Relaxed structures from a DFT study of an O vacancy near the interface of GeO2 on Ge(111)

They can include metastable forms and reference structures, such as a clean host or a free molecule. Learned potentials proposed many of the starting structures, and made any amorphous part.

A periodic cell (Ge119H4O63, charge +1, net moment 1 μB), relaxed in HSE06:
186
Lattice="12.0419 0 0 -2.007 10.4286 0 0.332 0.7601 27.855" pbc="T T T"
Ge 4.185 0.223 0.805
Ge 6.169 3.689 0.852
Ge 4.09 7.227 0.875
Ge 11.907 0.31 0.987
Ge 2.073 3.631 0.968
Ge -0.028 7.17 0.977
Ge 10.077 3.765 1.148
Ge 8.13 0.244 1.171
Ge 8.158 7.283 1.226
Ge 0.011 9.573 1.493
Ge 2.072 6.034 1.607
Ge 6.08 6.041 1.634
Ge 4.134 2.535 1.658
Ge 0.045 2.586 1.843
Ge 4.075 9.481 1.791
Ge 8.081 2.578 1.874
Ge 10.093 6.047 1.989
Ge 8.071 9.543 2.056
Ge 4.11 2.553 4.144
Ge 2.067 6.043 4.101
Ge 6.087 6.035 4.129
Ge 0.06 9.554 4.06
Ge 4.083 9.523 4.236
Ge 0.074 2.578 4.277
Ge 8.082 2.599 4.306
Ge 10.11 6.043 4.398
Ge 8.097 9.534 4.443
Ge 4.068 4.884 4.948
Ge 2.091 1.407 5.005
Ge 2.039 8.364 4.964
Ge 6.077 1.41 5.056
Ge 10.094 1.453 5.112
Ge 0.111 4.892 5.074
Ge 8.045 4.916 5.102
Ge 6.056 8.322 5.065
Ge 10.146 8.391 5.101
Ge 4.069 4.889 7.415
Ge 2.086 1.416 7.485
Ge 6.089 1.429 7.503
Ge 10.095 1.454 7.539
Ge 0.107 4.889 7.515
Ge 8.053 4.919 7.549
Ge 6.064 8.344 7.513
Ge 2.058 8.37 7.453
Ge 10.122 8.385 7.558
Ge 8.091 0.246 8.295
Ge 4.088 0.263 8.289
Ge 12.095 0.287 8.328
Ge 2.108 3.732 8.334
Ge 6.03 3.746 8.324
Ge 10.093 3.785 8.297
Ge 0.079 7.197 8.324
Ge 4.045 7.181 8.293
Ge 8.074 7.234 8.366
Ge 10.089 3.799 10.73
Ge 2.108 10.708 10.74
Ge 6.099 10.685 10.742
Ge 12.085 0.306 10.781
Ge 6.022 3.749 10.784
Ge 2.126 3.756 10.813
Ge 0.074 7.194 10.765
Ge 4.065 7.175 10.758
Ge 8.055 7.232 10.841
Ge 8.064 2.603 11.447
Ge 0.075 9.546 11.421
Ge 0.058 2.66 11.524
Ge 4.093 9.494 11.514
Ge 10.082 6.093 11.613
Ge 4.075 2.541 11.735
Ge 6.036 6.038 11.687
Ge 2.066 6.076 11.68
Ge 8.078 9.555 11.666
Ge 0.08 9.522 13.815
Ge 8.078 2.64 13.85
Ge 4.148 9.478 13.948
Ge 0.056 2.693 13.957
Ge 10.052 6.07 14.07
Ge 6.024 5.968 14.188
Ge 2.039 6.11 14.178
Ge 8.068 9.554 14.166
Ge 4.083 2.457 14.275
Ge 1.914 1.338 14.72
Ge 10.067 1.544 14.664
Ge 10.165 8.421 14.731
Ge 6.246 1.32 14.774
Ge 8.081 4.853 14.836
Ge 2.078 8.527 14.793
Ge -0.001 4.971 14.931
Ge 6.069 8.3 14.94
Ge 3.949 4.791 15.014
H 8.231 4.699 16.345
O 6.92 0.809 16.352
O 1.284 1.118 16.416
O 9.995 2.118 16.354
O 10.646 8.617 16.491
O 2.121 9.215 16.49
O 6.125 8.266 16.731
O 3.716 4.706 16.8
Ge -1.308 10.157 17.26
Ge 0.132 5.437 17.36
O 1.008 6.976 17.504
O 6.343 5.606 17.788
Ge 5.438 7.13 17.919
Ge 1.447 8.559 17.938
Ge 7.056 1.274 18.005
Ge 10.228 1.529 17.95
O 9.229 10.504 18.029
O 6.316 2.845 18.1
Ge 2.914 4.06 18.192
O 1.202 4.3 18.178
O 10.735 5.818 18.245
O 3.171 2.319 18.359
O 0.156 9.919 18.407
O 8.673 1.206 18.641
O 11.102 2.776 18.79
Ge 6.802 4.323 18.87
O 4.183 10.518 18.91
O 8.526 4.331 19.036
Ge 2.595 1.065 19.406
O 8.617 7.177 19.404
O 2.395 8.516 19.383
O 3.582 4.923 19.55
Ge 9.526 5.691 19.469
O 5.796 7.72 19.541
Ge 3.172 9.905 20.145
O 1.091 1.323 20.175
Ge 11.837 2.499 20.349
Ge 7.337 7.896 20.346
O 7.632 9.603 20.385
O 3.855 0.584 20.465
O 6.145 4.318 20.485
Ge 4.504 4.609 20.993
O 0.447 3.928 21.064
O 10.114 5.45 21.072
O 10.538 1.827 21.272
O 4.014 9.575 21.592
O 0.559 6.671 21.695
Ge 7.908 10.69 21.703
O 3.841 3.257 21.862
Ge -0.422 5.213 21.916
O 7.255 7.074 21.89
O 4.547 6.006 22.01
O 0.31 9.473 22.547
O 9.21 9.939 22.587
O 6.427 10.906 22.577
Ge 5.914 6.63 22.908
Ge 0.87 7.856 22.927
Ge 3.914 9.011 23.247
O 2.038 1.753 23.327
O 2.551 7.933 23.332
H 11.361 4.846 23.354
H 8.609 0.76 23.484
Ge 3.304 2.942 23.487
O 5.307 8.068 23.678
Ge 0.038 10.54 23.915
O 6.392 5.405 24.082
O 2.662 4.391 24.215
O -0.095 7.426 24.314
Ge 9.141 9.771 24.302
O 3.969 10.326 24.389
O 4.586 2.365 24.529
O 8.669 8.134 24.567
O -1.337 10.189 24.894
O 7.996 10.92 24.935
O 1.288 10.297 25.105
Ge 4.763 0.783 25.278
O 9.944 3.117 25.767
Ge 2.874 5.036 25.822
Ge 6.148 5.451 25.82
Ge 0.398 6.774 25.84
O -0.187 5.137 25.928
O 9.172 5.778 25.903
O 2.122 6.601 25.942
Ge 8.433 7.333 26.076
O 4.482 5.477 26.253
Ge 10.116 1.488 26.362
O 6.741 7.008 26.352
Ge 10.304 4.622 26.587
O 6.801 4.256 26.925
O 5.106 0.962 26.956
O 2.317 3.966 27.072
O -0.146 7.818 27.099
O 11.658 1.315 27.164
H 4.405 8.131 27.212
O 8.711 0.999 27.262
O 8.902 8.386 27.361

A periodic cell (Ge119H4O63), relaxed in HSE06:
186
Lattice="12.0419 0 0 -2.007 10.4286 0 0.332 0.7601 27.855" pbc="T T T"
Ge 4.214 0.206 0.807
Ge 6.202 3.687 0.81
Ge 2.112 3.625 0.947
Ge 4.123 7.221 0.876
Ge 11.928 0.298 0.993
Ge 0.004 7.154 0.985
Ge 10.112 3.753 1.139
Ge 8.153 0.24 1.185
Ge 8.192 7.271 1.222
Ge 0.036 9.558 1.495
Ge 4.171 2.525 1.64
Ge 2.107 6.021 1.609
Ge 6.112 6.029 1.625
Ge 0.083 2.578 1.834
Ge 4.101 9.469 1.805
Ge 8.106 2.578 1.868
Ge 10.123 6.03 1.994
Ge 8.095 9.528 2.062
Ge 4.14 2.53 4.132
Ge 2.096 6.019 4.103
Ge 6.117 6.01 4.124
Ge 0.084 9.529 4.062
Ge 4.11 9.498 4.248
Ge 0.106 2.56 4.27
Ge 8.11 2.582 4.306
Ge 10.135 6.02 4.402
Ge 8.123 9.512 4.449
Ge 4.097 4.857 4.945
Ge 2.119 1.383 5.001
Ge 2.063 8.337 4.97
Ge 6.104 1.388 5.06
Ge 10.127 1.434 5.115
Ge 0.137 4.87 5.079
Ge 8.071 4.894 5.112
Ge 6.084 8.294 5.072
Ge 10.171 8.367 5.112
Ge 4.092 4.852 7.412
Ge 2.108 1.379 7.48
Ge 6.113 1.395 7.509
Ge 10.132 1.424 7.547
Ge 0.13 4.859 7.522
Ge 2.078 8.332 7.458
Ge 6.091 8.306 7.521
Ge 8.077 4.888 7.56
Ge 10.145 8.351 7.571
Ge 2.128 3.692 8.332
Ge 6.051 3.712 8.33
Ge 10.117 3.754 8.312
Ge 4.068 7.14 8.293
Ge 0.1 7.164 8.345
Ge 6.117 10.643 8.289
Ge 2.098 10.653 8.289
Ge 12.128 0.249 8.356
Ge 8.099 7.199 8.392
Ge 10.109 3.762 10.748
Ge 6.134 10.646 10.732
Ge 2.121 10.655 10.737
Ge 2.14 3.7 10.806
Ge 6.035 3.708 10.788
Ge 0.095 7.148 10.789
Ge 4.083 7.125 10.756
Ge 10.117 10.68 10.819
Ge 8.078 7.19 10.873
Ge 8.078 2.562 11.443
Ge 0.074 2.613 11.545
Ge 0.114 9.485 11.497
Ge 4.122 9.456 11.476
Ge 4.088 2.485 11.725
Ge 2.088 6.011 11.679
Ge 6.047 5.995 11.705
Ge 10.106 6.051 11.657
Ge 8.1 9.518 11.695
Ge 8.076 2.59 13.842
Ge 0.135 9.431 13.907
Ge 4.165 9.429 13.892
Ge 0.068 2.647 13.977
Ge 10.071 6.034 14.124
Ge 6.015 5.919 14.21
Ge 2.055 6.018 14.168
Ge 8.091 9.523 14.198
Ge 4.072 2.373 14.251
Ge 6.235 1.263 14.743
Ge 10.065 1.522 14.686
Ge 1.901 1.258 14.753
Ge 8.079 4.807 14.822
Ge 2.173 8.404 14.821
Ge 10.179 8.389 14.811
Ge 6.069 8.271 14.918
Ge 3.947 4.683 15.017
Ge 0.016 4.915 14.984
O 6.851 0.78 16.344
O 9.923 2.163 16.346
H 8.207 4.641 16.331
O 1.251 1.051 16.409
O 2.45 8.827 16.54
O 10.582 8.588 16.554
O 6.007 8.285 16.699
O 3.681 4.48 16.777
Ge 0.299 5.307 17.43
Ge -1.335 10.126 17.362
O 1.586 6.5 17.535
O 6.077 5.684 17.703
Ge 10.146 1.53 17.939
O 6.316 2.942 17.945
Ge 5.259 7.238 17.907
Ge 2.793 7.702 17.859
O 9.088 10.495 17.912
Ge 6.964 1.323 17.98
Ge 2.908 3.862 18.205
O 1.172 3.958 18.173
O 10.962 5.913 18.329
O 3.245 2.174 18.473
O 8.575 1.258 18.627
O -0.158 10.012 18.637
Ge 6.762 4.436 18.71
O 8.497 4.554 18.735
O 10.991 2.759 18.831
O 4.05 10.628 18.911
Ge 9.54 5.83 19.326
O 8.602 7.308 19.267
O 2.493 8.401 19.438
Ge 2.465 0.978 19.497
O 3.538 4.844 19.523
O 5.765 7.789 19.494
Ge 3.09 9.885 20.133
Ge 7.325 7.97 20.261
O 1.136 1.579 20.425
Ge 11.764 2.576 20.388
O 6.186 4.366 20.359
O 7.594 9.679 20.365
O 1.723 10.873 20.556
Ge 4.545 4.582 20.921
O 9.918 5.56 20.991
O 0.253 4.079 21.058
O 10.474 1.892 21.34
O 4.022 9.657 21.572
O 0.383 6.771 21.685
Ge 7.865 10.736 21.71
O 7.241 7.136 21.808
O 3.997 3.233 21.874
Ge -0.639 5.341 21.883
O 4.571 5.995 21.922
O 0.222 9.538 22.592
O 9.173 9.959 22.572
O 6.397 10.895 22.62
Ge 5.913 6.651 22.829
Ge 0.799 7.92 22.909
O 2.499 7.97 23.24
Ge 3.889 9.025 23.186
H 11.08 5.005 23.316
O 2.087 1.838 23.386
H 8.592 0.727 23.53
Ge 3.404 2.971 23.485
O 5.258 8.047 23.632
Ge 0.034 10.621 23.948
O 6.405 5.447 24.034
O 2.794 4.448 24.189
O -0.096 7.469 24.343
Ge 9.147 9.8 24.283
O 3.955 10.281 24.402
O 4.65 2.37 24.562
O 8.762 8.14 24.558
O -1.369 10.31 24.901
O 7.966 10.887 24.965
O 1.272 10.339 25.143
Ge 4.782 0.773 25.286
O 9.978 3.111 25.762
Ge 2.939 5.073 25.805
Ge 6.187 5.491 25.777
Ge 0.433 6.778 25.831
O -0.137 5.133 25.92
O 9.224 5.78 25.897
O 2.16 6.625 25.923
Ge 8.498 7.343 26.061
O 4.534 5.533 26.269
O 6.801 7.035 26.319
Ge 10.124 1.482 26.367
Ge 10.352 4.617 26.574
O 6.837 4.284 26.882
O 5.146 0.928 26.968
O 2.374 3.99 27.045
O -0.117 7.793 27.114
O 11.66 1.318 27.181
H 4.435 8.136 27.214
O 8.717 1.016 27.276
O 8.952 8.382 27.365

A periodic cell (Ge238H8O127, charge +2), relaxed in HSE06:
373
Lattice="10.0349 10.4286 0 -14.0489 10.4286 0 0.332 0.7601 27.855" pbc="T T T"
Ge -9.837 10.63 0.809
Ge 2.2 10.639 0.802
Ge 4.174 14.095 0.806
Ge -7.939 7.202 0.873
Ge 4.096 7.196 0.889
Ge -7.862 14.092 0.866
Ge -0.117 0.283 1.006
Ge 2.093 3.594 1.006
Ge -0.018 7.132 1.009
Ge -2.122 10.712 1
Ge 0.087 14.037 0.972
Ge -2.027 17.566 0.976
Ge -1.949 3.733 1.15
Ge -3.949 14.165 1.135
Ge -3.874 7.253 1.21
Ge -5.909 10.646 1.185
Ge 6.13 10.639 1.185
Ge -5.88 17.683 1.22
Ge -12.004 9.545 1.479
Ge 0.039 9.544 1.482
Ge -5.943 6.011 1.618
Ge 2.091 6.001 1.626
Ge -7.951 16.446 1.642
Ge 0.085 16.441 1.605
Ge -9.885 12.935 1.68
Ge 2.156 12.947 1.655
Ge -7.946 9.452 1.802
Ge 4.089 9.453 1.799
Ge -1.934 12.99 1.846
Ge 0.063 2.556 1.863
Ge -5.938 12.984 1.877
Ge 6.087 12.983 1.859
Ge -1.939 6.016 2.001
Ge -3.938 16.448 1.991
Ge -3.948 9.512 2.052
Ge 8.093 9.514 2.062
Ge -5.938 6.003 4.118
Ge 2.079 6.01 4.118
Ge -11.963 9.523 4.053
Ge 0.079 9.523 4.053
Ge 2.123 12.959 4.141
Ge -7.948 16.439 4.137
Ge 0.076 16.446 4.101
Ge -7.942 9.493 4.243
Ge 4.095 9.496 4.242
Ge -9.919 12.955 4.16
Ge 0.085 2.547 4.293
Ge -5.947 13.002 4.306
Ge -1.915 12.98 4.279
Ge 6.088 12.999 4.296
Ge -1.926 6.009 4.405
Ge -3.928 9.503 4.438
Ge 8.114 9.503 4.448
Ge -3.927 16.443 4.399
Ge 2.084 15.291 4.945
Ge 4.09 4.86 4.958
Ge -9.979 8.338 4.968
Ge 2.061 8.335 4.966
Ge -11.934 11.805 5.004
Ge 0.112 11.807 4.997
Ge -3.981 4.883 5.104
Ge 0.123 4.862 5.083
Ge -5.959 8.293 5.058
Ge 6.078 8.302 5.069
Ge -1.874 8.362 5.091
Ge -7.943 11.812 5.059
Ge 4.093 11.815 5.055
Ge -3.932 11.854 5.105
Ge 8.102 11.853 5.116
Ge -5.983 15.317 5.104
Ge -1.876 15.297 5.069
Ge -3.876 18.794 5.1
Ge 4.083 4.862 7.425
Ge 2.081 15.289 7.413
Ge -3.976 4.885 7.55
Ge 0.111 4.851 7.525
Ge -9.966 8.342 7.458
Ge -5.959 8.313 7.505
Ge 2.073 8.336 7.451
Ge 6.08 8.322 7.516
Ge -1.907 8.351 7.546
Ge -11.943 11.812 7.481
Ge -7.94 11.826 7.503
Ge 0.103 11.81 7.476
Ge 4.101 11.83 7.502
Ge 8.101 11.849 7.546
Ge -3.938 11.852 7.53
Ge -5.981 15.318 7.549
Ge -1.883 15.289 7.508
Ge -3.906 18.786 7.559
Ge 0.081 0.264 8.329
Ge -1.94 3.747 8.315
Ge 2.124 3.7 8.329
Ge -7.968 7.154 8.286
Ge 0.096 7.166 8.312
Ge 4.071 7.159 8.292
Ge -5.933 10.645 8.288
Ge -9.935 10.667 8.293
Ge -1.929 10.686 8.302
Ge 2.112 10.656 8.284
Ge 6.103 10.652 8.308
Ge -7.997 14.145 8.323
Ge 0.123 14.13 8.319
Ge 4.047 14.148 8.329
Ge -3.932 14.185 8.286
Ge -1.902 17.597 8.324
Ge -3.948 7.202 8.361
Ge -5.952 17.636 8.356
Ge -7.949 7.145 10.749
Ge 0.083 7.161 10.747
Ge -5.928 10.649 10.734
Ge -9.915 10.682 10.746
Ge -1.946 10.7 10.746
Ge 2.139 10.662 10.735
Ge -3.942 14.198 10.718
Ge 2.131 3.717 10.805
Ge -1.962 3.756 10.754
Ge -3.976 7.197 10.837
Ge 4.087 7.152 10.756
Ge 6.116 10.658 10.76
Ge 10.113 10.713 10.782
Ge -8.017 14.139 10.781
Ge 0.135 14.142 10.793
Ge 4.027 14.147 10.789
Ge -5.972 17.633 10.828
Ge -1.906 17.588 10.764
Ge -11.934 9.511 11.426
Ge 0.095 9.516 11.385
Ge -5.959 13.002 11.425
Ge 0.067 2.641 11.546
Ge -7.926 9.463 11.516
Ge -1.927 13.047 11.499
Ge 6.052 12.996 11.502
Ge 2.088 6.045 11.634
Ge -1.941 6.065 11.602
Ge -3.932 9.528 11.639
Ge 4.131 9.461 11.553
Ge 8.121 9.532 11.641
Ge -3.942 16.497 11.598
Ge -5.986 6.008 11.704
Ge -9.961 12.949 11.749
Ge 2.09 12.926 11.708
Ge -7.986 16.435 11.666
Ge 0.102 16.463 11.655
Ge -11.92 9.486 13.817
Ge 0.09 9.497 13.771
Ge -5.96 13.019 13.825
Ge 6.059 13.02 13.923
Ge -1.926 13.078 13.926
Ge 0.079 2.702 13.986
Ge -7.889 9.438 13.951
Ge 4.186 9.428 14.008
Ge -1.983 6.051 14.054
Ge 2.067 6.076 14.113
Ge -3.941 9.535 14.131
Ge 8.155 9.546 14.125
Ge -3.973 16.486 14.052
Ge 0.088 16.497 14.143
Ge -6.004 5.941 14.218
Ge 2.104 12.844 14.232
Ge -8.01 16.333 14.168
Ge -9.976 12.872 14.3
Ge -3.956 11.945 14.641
Ge -1.85 8.401 14.711
Ge 2.076 8.47 14.738
Ge -12.132 11.728 14.728
Ge -7.809 11.726 14.73
Ge -0.054 11.737 14.696
Ge 8.09 11.958 14.668
Ge -9.94 8.466 14.812
Ge -5.928 15.238 14.793
Ge -1.96 15.374 14.831
Ge -3.82 18.826 14.766
Ge -3.933 4.836 14.857
Ge 0.036 5.018 14.924
Ge 6.2 8.239 14.862
Ge -5.925 8.297 14.915
Ge 4.229 11.685 14.868
Ge 3.947 4.785 15.042
Ge 1.97 15.15 15.038
O -7.131 11.221 16.309
O -4.037 12.502 16.338
H -5.815 15.086 16.311
H -3.762 4.746 16.365
O -12.846 11.482 16.355
O -0.658 11.511 16.401
O 7.86 12.455 16.364
O -1.364 8.604 16.475
O -10.046 8.937 16.548
O 1.961 9.05 16.454
O 4.607 11.065 16.519
O -3.375 18.983 16.513
O 6.467 8.167 16.688
O -5.782 8.32 16.704
O 3.619 4.803 16.81
O 1.754 14.743 16.776
Ge -1.279 10.143 17.248
Ge -1.824 15.743 17.246
Ge -3.255 20.524 17.316
Ge 0.071 5.542 17.36
O -8.192 7.099 17.452
O -5.79 5.68 17.801
O 4.754 13.463 17.753
O -7.787 15.896 17.823
O -3.483 16.052 17.83
O -1.583 5.602 17.931
Ge -6.517 7.267 17.884
O 9.162 10.353 17.899
Ge 8.203 11.808 17.923
Ge -3.851 11.891 17.93
O -0.947 17.108 17.875
Ge 0.319 18.279 17.88
Ge 6.58 7.143 18.033
Ge 1.411 8.584 18.01
O -2.782 10.49 18.025
Ge -7.033 11.588 17.982
Ge 5.053 11.776 18.036
O -0.898 14.407 17.962
O 1.106 4.347 18.137
O 0.72 7.036 18.086
Ge 2.822 4.099 18.192
O -7.767 13.166 18.158
Ge 0.824 14.338 18.173
O -10.977 12.805 18.324
O 0.118 9.922 18.478
O 1.191 12.645 18.533
O -12.108 10.095 18.596
O 6.654 11.408 18.614
O -5.41 11.536 18.598
O -0.963 2.632 18.755
O -7.91 10.374 18.822
O -3.097 13.163 18.836
Ge 4.788 14.817 18.834
Ge -7.283 14.613 18.941
O -3.545 7.38 19.143
O -5.56 14.718 19.122
O -5.812 17.505 19.05
O 2.66 8.723 19.192
Ge -4.545 16.124 19.171
Ge -2.566 5.94 19.324
O 4.05 11.237 19.336
O -3.63 4.567 19.428
Ge -11.555 11.549 19.409
O -6.301 7.862 19.5
O 5.899 7.874 19.467
O -9.682 8.455 19.507
O 3.48 4.938 19.579
Ge 0.497 11.451 19.563
O 1.289 15.303 19.555
Ge -8.964 9.919 20.12
Ge 3.164 10.062 20.206
Ge -0.255 2.58 20.344
Ge -4.732 7.989 20.277
O -1.011 11.813 20.286
O 3.875 14.456 20.266
O 1.194 1.634 20.43
O -10.194 11.116 20.393
Ge -2.338 12.959 20.386
Ge 7.343 7.97 20.474
O 7.945 9.562 20.479
O -4.432 9.68 20.458
O -7.976 14.73 20.517
O 1.657 10.837 20.667
O -3.905 16.456 20.72
O -1.751 6.201 20.814
O 0.19 4.138 20.922
O -1.8 14.502 20.95
Ge 2.343 14.962 20.901
Ge -9.633 15.049 20.997
O 8.505 12.319 21.314
O -3.592 12.323 21.393
O 4.033 9.527 21.585
O -8.09 9.734 21.594
O -4.792 6.988 21.719
Ge -2.587 15.861 21.748
O -1.398 17.145 21.704
Ge -0.516 5.47 21.799
O 0.762 6.69 21.797
Ge -4.157 10.728 21.808
Ge 8.063 10.726 21.796
O -10.242 13.713 21.911
O 1.695 13.655 21.852
O 2.557 16.372 21.882
O -6.771 17.429 21.892
O 4.545 6.057 21.967
O -11.665 9.516 22.607
O -2.81 9.99 22.632
O 6.53 10.741 22.6
O 0.321 9.466 22.659
O -5.637 10.892 22.691
O -4.658 20.481 22.687
Ge -6.125 6.585 22.785
Ge 5.888 6.605 22.929
Ge -1.073 18.318 22.942
Ge 0.952 7.879 23.035
H -3.15 15.504 23.101
H -1.031 5.079 23.162
Ge -8.081 9.044 23.194
O -9.422 7.932 23.32
Ge 3.97 9.054 23.268
O -0.013 12.182 23.433
O 2.617 7.996 23.494
O -6.675 8.067 23.507
H 6.635 10.998 23.527
O -11.998 12.203 23.481
Ge -10.705 13.365 23.548
Ge 1.257 13.373 23.508
H -5.461 11.098 23.619
O 5.376 8.096 23.654
O -5.655 5.399 24.007
Ge -11.944 10.544 24.003
Ge 0.053 10.542 24.014
O -7.697 15.8 24.083
O 0.649 14.841 24.219
O 2.755 4.409 24.269
Ge -2.865 9.747 24.34
O -2.057 17.859 24.311
O -0.053 7.403 24.376
O -7.99 10.272 24.436
O 4.029 10.397 24.38
Ge -4.805 20.195 24.387
O -3.313 8.094 24.543
O -9.38 12.763 24.521
O 2.583 12.816 24.511
O -5.297 18.548 24.557
O -1.319 10.155 24.983
O -4.041 10.854 24.989
O 8.036 10.866 24.982
O -3.252 20.576 25.02
O -10.67 10.278 25.16
O 1.332 10.327 25.178
Ge -9.198 11.191 25.297
Ge 2.801 11.252 25.289
O -2.107 3.08 25.775
Ge -5.883 5.445 25.755
O -4.087 13.511 25.756
Ge 0.88 15.471 25.826
Ge -7.881 15.864 25.84
Ge -1.6 17.181 25.835
Ge 2.913 5.022 25.887
O -0.16 5.074 25.93
O -2.838 5.744 25.893
Ge 0.414 6.716 25.889
O -2.18 15.54 25.879
O -4.862 16.17 25.885
O 2.138 6.571 26.034
O 0.122 17.03 25.978
Ge -3.577 7.3 26.053
Ge -5.576 17.736 26.06
O 2.494 15.925 26.21
O 4.516 5.486 26.324
O -5.277 6.994 26.289
O -7.276 17.435 26.302
Ge -3.923 11.893 26.384
Ge 8.112 11.891 26.392
Ge -1.719 4.582 26.588
Ge -3.717 15.019 26.567
O -7.213 14.674 26.935
O 4.795 14.676 26.872
O -8.869 11.411 26.976
O 3.163 11.439 26.964
O 2.358 3.923 27.11
O -0.169 7.741 27.145
O 0.344 14.386 27.072
O -2.183 18.185 27.11
O -0.379 1.314 27.191
H -7.625 8.111 27.21
H 4.41 8.099 27.225
O -2.379 11.742 27.183
O -3.129 8.354 27.346
O -5.338 11.425 27.276
O 6.704 11.387 27.274
O -5.129 18.787 27.355
